Calculated properties

SiH$_3$N(CH$_3$)$_2$* dissociation to N(CH$_3$)$_2$* and SiH$_3$* on the Si-terminated Mo$_3$Si(110) surface at a precoverage of 16.3 O nm⁻², slab cell with a surface area of 1.35 nm² by harmonic transition-state theory on optB88-vdW//rev-vdW-DF2 (remark: the same calculation in rev-vdW-DF2 missed its lab check on clean surfaces' barriers; the barrier may be too high, as the path starts above the reactants' lowest state; the surface itself rearranges; counts from the reactant's rearranged layer; the top may be too high, as its layer is in a higher form than the reactant's; the search may have missed a lower arrangement of the layer; may include a further rebuilding of the surface; any barrier to entering the layer is left out; may be too fast, as any rise to the separated fragments isn't counted) -> base-10 logarithm of the reaction probability per incident gas molecule at 300 °C, if not blocked by the layer -6.4
reaction Rh(C2H4)2(acac)* → Rh(C2H4)2* + acac* on Rh(111) precovered with 5.1 C2H5 per nm², 1.57 nm² cell, acac: acetylacetonate by harmonic transition-state theory on RPBE//rev-vdW-DF2 (remark: DFT didn't follow the whole path; may be too fast, as any rise to the separated fragments isn't counted) -> base-10 logarithm of the reaction probability per incident gas molecule at 300 °C, if not blocked by the layer -43.4
the reaction CH3CH2OH* → CH3CHOH* + H* on Ir(111) precovered with 2.5 Me-amd per nm², 1.61 nm² cell, Me-amd: N,N'-dimethylacetamidinate by harmonic transition-state theory on r2SCAN+rVV10//rev-vdW-DF2 (remark: the same calculation in rev-vdW-DF2 missed its lab check on clean surfaces' barriers; any barrier to entering the layer is left out) -> base-10 logarithm of the reaction probability per incident gas molecule at 300 °C, if not blocked by the layer -2.0
reaction Ni(tmeda)Cl2* → NiCl2* + tmeda* on Ni/Si-terminated NiSi(111) precovered with 2.6 H per nm², 1.54 nm² cell, tmeda: tetramethylethylenediamine by harmonic transition-state theory on RPBE//rev-vdW-DF2 (remark: the path may rise further; any barrier to entering the layer is left out; only an estimate, as no saddle converged; may be too fast, as any rise to the separated fragments isn't counted; may be bound too weakly, as this method favours another spin) -> base-10 logarithm of the reaction probability per incident gas molecule at 300 °C, if not blocked by the layer -6.3
Ru(tmm)(CO)$_3$* -> Ru(CO)$_3$* + tmm* on Ru(10$\bar{1}$5) with 11.8 H/nm² precoverage, 1.69 nm² cell, tmm: trimethylenemethane by harmonic transition-state theory on RPBE//rev-vdW-DF2 (remark: may be too fast, as any rise to the separated fragments isn't counted) -> base-10 logarithm of the reaction probability per incident gas molecule at 300 °C, if not blocked by the layer -9.7
reaction Mo(PhEt)2* → Mo(PhEt)* + PhEt* on Mo(110) precovered with 4.6 O per nm², 1.75 nm² cell, PhEt: ethylbenzene by harmonic transition-state theory on r2SCAN+rVV10//rev-vdW-DF2 (remark: the same calculation in rev-vdW-DF2 missed its lab check on clean surfaces' barriers; the path may rise further; any barrier to entering the layer is left out; only an estimate, as no saddle converged; may be too fast, as any rise to the separated fragments isn't counted) -> base-10 logarithm of the reaction probability per incident gas molecule at 300 °C, if not blocked by the layer 0.0
reaction Ru(dmbd)(CO)3* → Ru(dmbd)(CO)2* + CO* on Al-terminated RuAl(100) precovered with 4.3 C2H5 per nm², 1.61 nm² cell, dmbd: 2,3-dimethylbutadiene by harmonic transition-state theory on RPBE//rev-vdW-DF2 (remark: the saddle has no imaginary mode on a rigid slab; may be too fast, as any rise to the separated fragments isn't counted) -> base-10 logarithm of the reaction probability per incident gas molecule at 300 °C, if not blocked by the layer -39.3
dissociation of adsorbed Rh(CH$_2$CHCH$_2$)(CO)$_2$ into adsorbed Rh(CH$_2$CHCH)(CO)$_2$ and adsorbed H on Si-terminated MnP-type RhSi(011) (axes b < a < c) precovered with 12.6 Si atoms/nm², slab cell with a surface area of 1.58 nm² by harmonic transition-state theory on optB88-vdW//rev-vdW-DF2 (remark: the same calculation in rev-vdW-DF2 missed its lab check on clean surfaces' barriers; the surface itself rearranges; the search may have missed a lower arrangement of the layer; may be too fast, as any rise to the separated fragments isn't counted) -> common logarithm of the reaction probability per molecule striking the surface from the gas at 300 °C 0.0
reaction SiH2I2* → SiH2I* + I* on Ni-terminated δ-Ni2Si(100) (axes b < a < c) precovered with 5.7 I per nm², slab cell with a surface area of 1.05 nm² by harmonic transition-state theory on optB88-vdW//rev-vdW-DF2 (remark: the same calculation in rev-vdW-DF2 missed its lab check on clean surfaces' barriers; a lower path, on which other bonds change too, may exist) -> base-10 logarithm of the reaction probability per incident gas molecule at 300 °C, if not blocked by the layer -4.9
the reaction AlH(CH3)2* → AlH(CH3)* + CH3* on Al/Ni-terminated NiAl(110) precovered with 2.4 dmap per nm², 1.64 nm² cell, dmap: 1-dimethylamino-2-propoxide by harmonic transition-state theory on r2SCAN+rVV10//rev-vdW-DF2 (remark: the same calculation in rev-vdW-DF2 missed its lab check on clean surfaces' barriers; the layer has a lower arrangement that the search missed; any barrier to entering the layer is left out) -> base-10 logarithm of the reaction probability per incident gas molecule at 300 °C, if not blocked by the layer 0.0
reaction SiH3N(CH3)2* → SiH2N(CH3)2* + H* on Si-terminated PtSi(011) (axes b < a < c) precovered with 3.8 PF3 per nm², slab cell with a surface area of 1.58 nm² by harmonic transition-state theory on rev-vdW-DF2 (remark: this method missed its lab check on clean surfaces' barriers; counts from the reactant's rearranged layer; any barrier to entering the layer is left out; may be too fast, as any rise to the separated fragments isn't counted) -> base-10 logarithm of the reaction probability per incident gas molecule at 300 °C, if not blocked by the layer -2.4
the reaction SiH3Cl* → SiH2Cl* + H* on Si-terminated tetragonal MoSi2(112) precovered with 9.7 CO per nm², 1.24 nm² cell by harmonic transition-state theory on r2SCAN+rVV10//rev-vdW-DF2 (remark: the same calculation in rev-vdW-DF2 missed its lab check on clean surfaces' barriers; the layer has a lower arrangement that the search missed; the surface itself rearranges; counts from the reactant's rearranged layer; the top may be too high, as its layer is in a higher form than the reactant's; may include a further rebuilding of the surface) -> base-10 logarithm of the reaction probability per incident gas molecule at 300 °C, if not blocked by the layer -20.6
dissociation of adsorbed SiH$_3$N(CH$_3$)$_2$ into adsorbed N(CH$_3$)$_2$ and SiH$_3$ on the Si-terminated (112) surface of tetragonal WSi$_2$ carrying 14.5 F atoms per nm², slab cell with a surface area of 1.24 nm² by harmonic transition-state theory on RPBE//rev-vdW-DF2 (remark: the layer has a lower arrangement that the search missed; the barrier may be too high, as the path starts above the reactants' lowest state; the surface itself rearranges; the layer rearranges into a higher form than its reference, and a lower one may exist; may include a further rebuilding of the surface; may be too fast, as any rise to the separated fragments isn't counted) -> base-10 logarithm of the reaction probability per incident gas molecule at 300 °C, if not blocked by the layer -41.0
the reaction SiH3Cl* → SiH3* + Cl* on Co/Si-terminated CoSi(100) precovered with 0.6 iPr-dad per nm², 1.56 nm² cell, iPr-dad: 1,4-diisopropyl-1,4-diazabutadiene by harmonic transition-state theory on r2SCAN+rVV10//rev-vdW-DF2 (remark: the same calculation in rev-vdW-DF2 missed its lab check on clean surfaces' barriers; the slab's lower magnetic state isn't used) -> base-10 logarithm of the reaction probability per incident gas molecule at 300 °C, if not blocked by the layer 0.0
cleavage of SiCl$_4$* into SiCl$_3$* + Cl* on a TaSi$_2$(10$\bar{1}$2) slab terminated by Si and pre-covered by 3.9 N(CH$_3$)$_2$ per nm², slab cell with a surface area of 1.53 nm² by harmonic transition-state theory on RPBE//rev-vdW-DF2 (remark: the barrier may be too low, as DFT didn't follow the whole path; may be too fast, as any rise to the separated fragments isn't counted) -> base-10 logarithm of the reaction probability per incident gas molecule at 300 °C, if not blocked by the layer -22.0
Si$_3$H$_8$* dissociation to SiH$_3$SiH$_2$* and SiH$_3$* on the Si-terminated NbSi$_2$(10$\bar{1}$2) surface at a precoverage of 5.2 I nm⁻², slab cell with a surface area of 1.53 nm² by harmonic transition-state theory on rev-vdW-DF2 (remark: this method missed its lab check on clean surfaces' barriers; DFT didn't follow the whole path) -> base-10 logarithm of the reaction probability per incident gas molecule at 300 °C, if not blocked by the layer -8.4
Br loss from adsorbed ScBr$_3$ to give ScBr$_2$* and Br* on the Al/Sc termination of Al$_3$Sc(111) in the presence of preadsorbed Sc (10.3 atoms nm⁻²), slab cell with a surface area of 1.16 nm² by harmonic transition-state theory on optB88-vdW//rev-vdW-DF2 (remark: the same calculation in rev-vdW-DF2 missed its lab check on clean surfaces' barriers; may be too fast, as any rise to the separated fragments isn't counted) -> common logarithm of the reaction probability per molecule striking the surface from the gas at 300 °C 0.0
reaction Ti(N(CH3)2)2Cl2* → Ti(N(CH3)2)2Cl* + Cl* on Al-terminated γ-TiAl(110) precovered with 7.3 Cl per nm², slab cell with a surface area of 1.37 nm² by harmonic transition-state theory on r2SCAN+rVV10//rev-vdW-DF2 (remark: the same calculation in rev-vdW-DF2 missed its lab check on clean surfaces' barriers; the layer has a lower arrangement that the search missed; the saddle has no imaginary mode on a rigid slab; the surface itself rearranges; counts from the reactant's rearranged layer; the top may be too high, as its layer is in a higher form than the reactant's; the search may have missed a lower arrangement of the layer; may include a further rebuilding of the surface; the layer is metastable; any barrier to entering the layer is left out; the slab's lower magnetic state isn't used; may be too fast, as any rise to the separated fragments isn't counted) -> base-10 logarithm of the reaction probability per incident gas molecule at 300 °C, if not blocked by the layer -6.3
HCl(ads) → Cl(ads) + H(ads) on NiSi$_2$(111) (Si termination) with 5.2 Cl nm⁻² preadsorbed, slab cell with a surface area of 1.15 nm² by harmonic transition-state theory on rev-vdW-DF2 (remark: this method missed its lab check on clean surfaces' barriers; any barrier to entering the layer is left out) -> base-10 logarithm of the reaction probability per incident gas molecule at 300 °C, if not blocked by the layer -2.0
AlI$_3$* → AlI$_2$* + I* on Al-terminated θ-CuAl$_2$(001) with 8.2 Cl/nm² preadsorbed, slab cell with a surface area of 1.46 nm² by harmonic transition-state theory on RPBE//rev-vdW-DF2 (remark: the surface itself rearranges; the layer rearranges into a higher form than its reference, and a lower one may exist; any barrier to entering the layer is left out; may be too fast, as any rise to the separated fragments isn't counted) -> base-10 logarithm of the reaction probability per incident gas molecule at 300 °C, if not blocked by the layer -17.3